Calculated properties

Formula & Space group & System & Functional & Remark & Result \\
\hline
the aqueous cleavage of the Si-Si bond of Si(SiH3)F2-SiH3 (a cluster model of silicon) by water & - & 2 further explicit waters, in pure water, associative path & ωB97M-V/SMD//B3LYP-D4 & this method missed its lab check & Gibbs free energy barrier at 25 °C (largest rise from the reactants or any preceding minimum) 92.5 kJ/mol; log10(k_Eyring/s⁻¹) per bond at 25 °C in pure water -3.4 \\
Ge(111):H (1 H per top Ge) & - & etch step (*Ge)GeHF2 + HCl(g) → *GeH + GeHClF2(g) (HCl breaking the last Ge-Ge back bond), cell area 1.25 nm² & RPBE//r²SCAN+rVV10 & r2SCAN+rVV10 missed its lab check on barriers & activation energy Ea with respect to the adsorbed reactant state 1.81 eV; saddle-point energy relative to the separated-reactant asymptote 1.78 eV; reverse barrier height measured from the adsorbed product state 1.87 eV \\
α-Al2O3 & - & Hf_Al–Vac_O complex, charge 0, spin 1/2, about C1 symmetry, nucleus: Al with 5 O at 1.88 to 2.02 Å, 2.91 Å from the atom with the most spin & PBEsol on HSE06 geometries & the isotropic part lacks core polarization & ²⁷Al isotropic hyperfine coupling constant 189 MHz; b(²⁷Al) = (A∥ − A_iso)/2 9.52 MHz \\
hydroxylated monoclinic HfO2(001) (7.6 bridging OH per nm²) with adsorbed Si2Cl6 & - & associative (non-dissociative) adsorption at 0.95 nm⁻² & r²SCAN+rVV10 & partly dissociated, with a bond stretched by over 18% & shortest Cl_ads–Hf_surf bond distance 2.75 Å; shortest Si_ads–O_surf bond distance 1.65 Å; O-H(surf)···Cl hydrogen bond length (shortest, H···Cl) 2.29 Å; largest Si-Cl bond length change upon adsorption 0.417 Å; largest change in Si–Si bond distance upon adsorption 0.032 Å \\
Si dangling bond (backed by two C and one N) with an added F near the nitrided SiO2/4H-SiC(11-20) interface & - & interface 1, 0.7 Å inside the 4H-SiC & HSE06 & one site in one model & total spin moment in charge state 0 0.00 μB; shortest bond length of the F atom, to Si, charge state 0 1.589 Å; IAO charge on the fluorine atom (q = 0) -0.53 e \\
HfZrO4 & Pc & F on O's site next to Ga on Hf's site, polar orthorhombic phase, Hf and Zr in alternate (001) planes, charge -1, spin 1/2, on the O site with 2 Hf and 1 Zr at a mean 2.11 Å, about C1 symmetry, nucleus: O with 1 Ga at 1.97 Å, 1 Hf at 2.09 Å and 1 Zr at 2.10 Å, 1.97 Å from the atom with the most spin & HSE06 & this charge is never the stable one & net p-electron spin within the atom's projector augmented-wave sphere 0.058 electrons \\
cubic Y2O3 & - & Vac_O–H_i complex, charge -1, C1 symmetry, local vibrational mode: the 2nd highest of 3 & RPBE at r²SCAN's lattice & - & harmonic wavenumber 1097 cm⁻¹ \\
Si(110):H (1 H per top Si) & - & etch step (*Si)Si(OH)3 + H2O(g) + H2O(g) → *SiH + H2O(g) + Si(OH)4(g) (H2O breaking the last Si-Si back bond, with a second H2O as the proton's relay; once the site has reacted with 2 H2O), cell area 1.25 nm² & HSE06-D3(BJ)//r²SCAN+rVV10 & not checked against measurements & E_coads (both molecules before reaction, negative when bound) -0.99 eV \\
elementary step SiH3CH3* → CH3* + SiH3* on the Si-terminated tetragonal MoSi2(112) slab bearing 1.8 C6H6 species per nm² & - & supercell area of 1.65 nm² & rev-vdW-DF2 & this method missed its lab check on clean surfaces' barriers; the clean surface was searched harder than the layer; the clean surface's cell may differ in width & transition-state energy relative to that on the clean surface, both referenced to the gas phase 0.27 eV \\
4H-SiC & P63mc & Os on Si's site, 4H polytype, charge +2, spin 1, on the quasi-cubic site of Si, about C3v symmetry, nucleus: C with 4 Si at 1.88 to 1.89 Å, 4.8 Å from the atom with the most spin, mean of 3 alike & r²SCAN on HSE06 geometries & in a test radical the isotropic part was over 25% off the all-electron value & ¹³C Fermi contact term a 1.83 MHz; anisotropic ¹³C HFC A_aniso (A∥ = A_iso + 2A_aniso) 0.68 MHz \\
extra W atom in organosilicate low-k glass (SiCOH) with one methyl group bonded to each Si & - & averaged over the lowest-energy site in each cell & DD-PBE0 on r²SCAN geometries & not checked against measurements; the glass is a bond-switching model & charge-state transition level (1+/0) referenced to the VBM 4.82 eV \\
amorphous In-Ga-Zn-O (In:Ga:Zn = 2:3:1) & - & O atom (bonded to 1 In and 2 Ga; 3.39 Å from the defect) at an O vacancy with one H 2.9 Å away (charge -1; as H on metal; the missing O was bonded to 1 In and 2 Ga; the metals nearest to the vacant site are Ga at 1.4 Å, Ga at 1.6 Å, In at 2.2 Å, Ga at 2.8 Å and Ga at 3.5 Å) & r2SCAN & such values missed their lab check; a learned potential made the glass; metals trap two of the electrons, and in HSE06 such forms are almost never as stable as charge +1 & NQCC C_Q for ¹⁷O 5.09 MHz; asymmetry ηQ of the quadrupole coupling tensor 0.39 \\
zinc-blende GeSi & F-43m & Au on Ge's site, ordered model, charge +1, no free-carrier scattering & r²SCAN + T-matrix and Boltzmann transport & this method missed its lab check on dopants that give free carriers; rough, as its electronic state depends on the k-points; the real, disordered material conducts heat much less well & number density of defects degrading the 300 K lattice thermal conductivity by 10% 3.3e+17 per cm³; number density of defects degrading the 300 K lattice thermal conductivity by 50% 7.7e+18 per cm³ \\
cubic Al8SbAs7 & F-43m, #216 & Mg_Al center, ordered alloy, 16e site, 3 As + 1 Sb neighbours at a mean 2.49 Å & HSE06 & - & closest magnesium–arsenic distance, charge state 0 2.53 Å; displacement of Mg from the lattice site in charge state 0 0.12 Å; closest magnesium–arsenic distance, charge state -1 2.54 Å; displacement of Mg from the lattice site in charge state -1 0.10 Å \\
gaseous LaCl(NHtBu) & - & name: (tert-butylamido)chlorolanthanum & ωB97M-V//ωB97X-D3(BJ) & not checked against measurements & EA_ad (rearranged anion structure) 0.91 eV \\
amorphous In-Ga oxide (In:Ga = 3:1) & - & O atom (bonded to 3 In at 2.08 to 2.24 Å), defect-free, quenched sample 6 & r2SCAN & such values missed their lab check; a learned potential made the glass & NQCC C_Q for ¹⁷O 4.97 MHz; asymmetry ηQ of the quadrupole coupling tensor 0.23 \\
Si-Si bond cleavage in Si(SiH3)(OH)2-SiH3 (a cluster model of silicon) by HF in aqueous solution & - & 6 additional explicit water molecules, 1 M etchant, associative mechanism & PBE0-D3(BJ)/SMD//B3LYP-D4 & this method missed its lab check; no saddle was found, so a constrained structure stands in for it & Gibbs free energy ΔG at 25 °C of the second transition state, in which the Si–Si bond breaks, referenced to infinitely separated reactants 69.2 kJ/mol \\
cubic GaP & F-43m, #216 & As on Ga's site at the Ga core of the 30° Shockley partial, Burgers vector 1/6⟨112⟩, line along ⟨110⟩, glide plane (111), core structure: glide set, with its core atoms paired along the line, one defect per 15.4 Å of line & HSE06 on r²SCAN geometries & the same calculation in r2SCAN missed its lab check in Si; includes the potential of a charged line, which depends on the cell & defect–dislocation binding energy at EF = EV + 0.71 eV, positive for attraction 1.97 eV; defect–dislocation binding energy at EF = EV + 1.96 eV, positive for attraction 1.26 eV \\
monoclinic Ga2O3 & - & Mn_Ga center, Ga octahedral site, q=+1, 3 unpaired spins, no phonon scattering by free carriers, 1E20 cm-3 & HSE06 (partly with r²SCAN force constants) + T-matrix and Boltzmann transport & the same calculation in r2SCAN missed its lab check on dopants that give free carriers; the defect's scattering is probably a little low; leaves out scattering by the defect's spin or reorientation & mean phonon-defect scattering rate at 1.5 THz (force-constant perturbation only) 0.32 ns⁻¹; mean phonon-defect scattering rate at 2 THz (force-constant perturbation only) 1.6 ns⁻¹; mean phonon-defect scattering rate at 3 THz (force-constant perturbation only) 7.7 ns⁻¹; mean phonon-defect scattering rate at 4 THz (force-constant perturbation only) 31 ns⁻¹; mean phonon-defect scattering rate at 6 THz (force-constant perturbation only) 32 ns⁻¹ \\
gaseous InCl2(AsH3) & - & name: (arsine)dichloroindium & G0W0@ωB97X-D3(BJ)//ωB97X-D3(BJ) & not checked against measurements & BE of occupied level 1 (levels counted from the highest, degeneracies grouped) 8.3 eV; BE of occupied level 2 (levels counted from the highest, degeneracies grouped) 10.6 eV; BE of occupied level 3 (levels counted from the highest, degeneracies grouped) 10.9 eV; BE of occupied level 4 (levels counted from the highest, degeneracies grouped) 11.1 eV; BE of occupied level 5 (levels counted from the highest, degeneracies grouped) 11.3 eV; BE of occupied level 6 (levels counted from the highest, degeneracies grouped) 11.5 eV \\
aqueous reaction H14N6Si4 (SMILES N[Si]1(N)N[SiH2]N[SiH2]N[SiH2]N1) + H2O → Si(OH)(NH2)2(NHSiH2NHSiH2NHSiH2NH2) & - & undissociated solutes at 1 mol L⁻¹ in pure water, no explicit solvent molecules & ωB97M-V/C-PCM//B3LYP-D4 & checked against only a few measurements & reaction Gibbs energy ΔrG at 25 °C -19.3 kJ/mol \\
nitrogen-on-oxygen substitutional defect in amorphous indium-gallium-zinc oxide (In:Ga:Zn molar ratio of 1:4:1) & - & O site originally coordinated by three Ga atoms at 1.85, 1.91 and 2.01 Å & r2SCAN & a learned potential made the glass; not checked against measurements, and a related check on crystals missed; the RPA puts such levels lower in energy; one site in one model; includes a lasting rearrangement of the glass & charge-state transition level (1+/1−) under the CBM 0.53 eV \\
interstitial N atom beneath the Al3Ta(110) surface with Al termination & - & weakest-bound of 3 N_ads per cell (4.3 nm⁻²) taken to its lowest-energy site with depth between 2.15 and 5 Å, the rest remaining N_ads & RPBE on rescaled rev-vdW-DF2 geometries & the same calculation in rev-vdW-DF2 missed its lab check on pure metals & relative energy vs. surface N 1.10 eV \\
bare, unpassivated (10-10) GaN & - & surface N atom (bonded to 3 Ga, and to Si of the adsorbate; 0.1 Å above the adsorbate-free surface's top heavy atom) beside reacted SiH3(NiPr2) (split into C6H16NSi (on Ga and N) and H (on Ga)), areal coverage of 1.01 per square nanometer & r²SCAN on r²SCAN+rVV10 geometries & other products may be lower & Bader charge on N in the ground state -1.89 e; Bader atomic charge q(N) in the core-hole final state, hole charge counted -1.51 e \\